Simulation summary

When CH₃NCH(ads) → CH₂NCH(ads) + H(ads) on ε-TaN(10-11) (N termination) is calculated with harmonic transition-state theory on optB88-vdW//rev-vdW-DF2 (remark: the same calculation in rev-vdW-DF2 missed its lab check on barriers), the log10 of the forward rate constant in s⁻¹ (200 °C) is 0.0, the log10 of the forward rate constant in s⁻¹ (300 °C) is 2.2, the log10 of the forward rate constant in s⁻¹ (400 °C) is 3.7 and the log10 of the backward rate constant in s⁻¹ (300 °C, per site at unit coverages) is -2.6.
When Si-term. B20-CoSi(110), clean flat surface (cut with its top layer 0.39 Å above the next (Si) layer, primitive surface cell) is calculated with r2SCAN, the relaxation of the top interlayer spacing (negative if it contracts) is 1.0 %.
We ran transition-state theory on optB88-vdW//r2SCAN+rVV10 on the reaction [C5H9O2]* + Ru(tmm)(CO)3 → [C5H9O2]Ru(tmm)(CO)2* + CO (Ru(tmm)(CO)3 = tricarbonyl(trimethylenemethane)ruthenium) at a full inhibitor layer of pivalic acid (bound by tBuCOOH + OH* → C5H9O2* + H2O; 2.8 per nm²), less one molecule per cell, on amorphous SiO2 with 4.1 OH per nm² (1.45 nm² cell, gas at 10 Pa) (remark: not checked against measurements; an unconfirmed saddle; one patch of a glass that a learned potential made; the slab has a lower form; with estimated vibrations) and found that its Arrhenius activation energy of the reaction from the adsorbed state (250 °C) is 1.71 eV, its log10 of the rate constant of the reaction from the adsorbed state in s⁻¹ (250 °C) is -3.6, its log10 of the reverse rate constant in s⁻¹ (250 °C) is 11.1 and its log10 of the reaction probability per collision (250 °C) is -13.0.
When gaseous Si(NMe2)3(OH)⁺ (doublet, cation of: tris(dimethylamino)(hydroxy)silane) is calculated with ωB97X-D3(BJ), the Hirshfeld charge on the Si atom is 0.53 e, the least positive Hirshfeld charge on one dimethylamido ligand is 0.04 e, the most positive Hirshfeld charge on one dimethylamido ligand is 0.26 e, the Hirshfeld charge on the hydroxo ligand is -0.08 e, the Hirshfeld spin population on the Si atom is 0.01 and the lowest Hirshfeld spin population on one dimethylamido ligand is 0.00.
We ran one-shot HSE06 on r2SCAN+rVV10 orbitals and geometries on a free-standing (110) slab of tetragonal (P42/nmc) ZrO₂ with 8 cation layers (indexed on a 3.6 × 3.6 × 5.2 Å cell, with 2 × (O replaced by 2 F) on each face per 26 Å² cell) (remark: not checked against measurements; it may have no barrier to the lower form; only metastable) and found that its surface energy (mean of both faces, relative to the crystal and free HF and H2O at 0 K) is -1.4 J/m2, its energy relative to the bulk monoclinic (P21/c) phase and free HF and H2O at 0 K is -187.1 meV per cation, its energy change from the bare film (per O replaced by 2 F, taking up HF and giving off H2O, negative if favorable) is -2.531 eV and its change in ionisation energy from the bare film (from the bulk band edge, mean of both faces) is 0.08 eV.
When interstitial H at the Si-terminated CoSi₂(111)/N-terminated WC-type TaN(0001) coincidence interface (one solute atom per 0.86 nm², matched at 7:12 surface cells, rotated by 10.9°, TaN strained by -2.2% and -2.2%) is calculated with PBEsol (remark: the same calculation in r2SCAN missed its lab check; an idealized interface, with no sites tried inside the TaN; a lower structure may exist; the clean interface may be only metastable; the conductor would break within itself first; the fracture surfaces are metastable), the Rice-Wang change in the work of separation per solute atom (negative if embrittling) (solute on the CoSi2 fracture surface) is -0.51 eV.
When the gas-phase dissociative electron attachment e⁻ + AlMe2(CH2tBu) → AlMe(CH2tBu) + CH3⁻ is calculated with PBE0-D3(BJ)//ωB97X-D3(BJ) (remark: not checked against measurements), the thermochemical threshold energy at 0 K is 3.42 eV.
When Cu₂La (P6/mmm) (r2SCAN structure) is calculated with LAK, the ballistic conductance per area (across the (0001) plane) is 0.504 ×10¹⁵ S/m², the ballistic conductance per area (across the (10-10) plane) is 0.686 ×10¹⁵ S/m², the ballistic conductance per area (across the (11-20) plane) is 0.710 ×10¹⁵ S/m² and the ballistic conductance per area (across the (10-11) plane) is 0.642 ×10¹⁵ S/m².